Computed values

Q: What does HSE06 give for a slab cut parallel to the (001) plane of Mg2Pd2Ga3 (thickness ≈ 12 Å, indices referred to the ordered cell, Al substituted for the outermost Ga)?
A: The DOS within ~0.2 eV of EF is 0.275 states/eV per atom.

Q: What does r²SCAN give for the (101) surface of tetragonal CaTi2Ir3 [P4/mmm] (t_film = 8.7 Å)?
A: The DOS within ~0.2 eV of EF is 0.539 states/eV per atom.

Q: What does PBEsol give for rhombohedral Mo2Ru5 [R-3m]?
A: The DOS within ~0.2 eV of EF is 1.143 states/eV per atom, the isotropic shear modulus μ (Hill approximation) is 153.4 GPa, the E_VRH is 395.7 GPa, the elastic stiffness coefficient c11 is 538.9 GPa, the elastic stiffness coefficient c12 is 215.2 GPa and the elastic stiffness coefficient c13 is 181.0 GPa.

Task: estimate the PBEsol result for a slab cut parallel to the (001) plane of scandium monogermanide (~10 Å thick, outermost Sc replaced by Zr).
Answer: DOS within ~0.2 eV of EF 0.508 states/eV per atom

Q: What does MVS give for the (110) surface of NbNi2Al [P4/mmm] (17.6 Å film)?
A: The DOS within ~0.2 eV of EF is 0.649 states/eV per atom.

Q: What does WC give for the (100) surface of monoclinic Sr2Pd2Bi3 [C2/m] (t_film = 15.9 Å)?
A: The DOS within ~0.2 eV of EF is 0.365 states/eV per atom.

Task: estimate the HSE06 result for the (110) surface of orthorhombic Ce2Si7 [Cmmm] (t_film = 11.4 Å).
Answer: DOS within ~0.2 eV of EF 0.397 states/eV per atom

Task: estimate the OFR2 result for the (10-10) surface of trigonal Sc2Ir3Ga [P-3m1] (t_film = 11.5 Å).
Answer: DOS within ~0.2 eV of EF 0.496 states/eV per atom

Task: estimate the PBEsol result for the (100) surface of tetragonal ScCo2BSi [I4mm] (t_film = 7.2 Å).
Answer: DOS within ~0.2 eV of EF 0.649 states/eV per atom

Q: What does PBEsol give for the (100) surface of tetragonal Ta4CoSi [I422] (t_film = 12.2 Å)?
A: The DOS within ~0.2 eV of EF is 0.886 states/eV per atom.

Q: What does r²SCAN give for Nb4W2Mo3 [P-3m1]?
A: The DOS within ~0.2 eV of EF is 0.509 states/eV per atom.

Q: What does PBEsol give for a slab cut parallel to the (110) plane of TiV2Mo (~9 Å thick, outermost Ti replaced by Ta)?
A: The DOS within ~0.2 eV of EF is 1.358 states/eV per atom.

Q: What does HSE06 give for a (010) film of ZrRuIn (about 12 Å thick ({001} on the underlying tetragonal axes), with Ga for the outermost In)?
A: The DOS within ~0.2 eV of EF is 0.618 states/eV per atom.

Task: estimate the r²SCAN result for the (010) surface of Y6AuSe5 [C2/m] (6.1 Å film).
Answer: DOS within ~0.2 eV of EF 0.616 states/eV per atom

Task: estimate the PBEsol result for the (11-20) surface of TaTi2C3 [P-3m1] (9.2 Å film).
Answer: DOS within ~0.2 eV of EF 0.421 states/eV per atom

Q: What does mBEEF give for the (110) surface of tetragonal ZrInSn2 [P4/mmm] (t_film = 10.9 Å)?
A: The DOS within ~0.2 eV of EF is 0.546 states/eV per atom.

Task: estimate the HSE06 result for a (111) film of IrRh3 (about 11 Å thick, with Pt for the outermost Ir).
Answer: DOS within ~0.2 eV of EF 0.966 states/eV per atom

Task: estimate the LDA result for a slab cut parallel to the (0001) plane of Sc3Rh2 (~11 Å thick, outermost Sc replaced by Hf).
Answer: DOS within ~0.2 eV of EF 0.809 states/eV per atom

Task: estimate the MGGAC result for the (100) surface of monoclinic Mo3Al8 [C2/m] (t_film = 4.5 Å).
Answer: DOS within ~0.2 eV of EF 0.496 states/eV per atom

Task: estimate the PBEsol result for the (100) surface of W6Mo [Fmmm] (7.9 Å film).
Answer: DOS within ~0.2 eV of EF 0.863 states/eV per atom

Task: estimate the PBEsol result for hexagonal Zr3NbC2N2 [P-6m2].
Answer: DOS within ~0.2 eV of EF 0.365 states/eV per atom, isotropic shear modulus μ (Hill approximation) 160.4 GPa, E_VRH 400.4 GPa, elastic stiffness coefficient c11 494.6 GPa, elastic stiffness coefficient c12 152.8 GPa and elastic stiffness coefficient c13 138.8 GPa

Task: estimate the HSE06 result for the (10-10) surface of Sc2ZrO [P63/mmc] (8.2 Å film).
Answer: DOS within ~0.2 eV of EF 0.747 states/eV per atom

Q: What does optB88-vdW give for ZrTe2 [C2/m]?
A: The DOS within ~0.2 eV of EF is 0.321 states/eV per atom.

Task: estimate the LDA result for the (110) surface of cubic CoCuAl2 [Fm-3m] (t_film = 6.1 Å).
Answer: DOS within ~0.2 eV of EF 0.590 states/eV per atom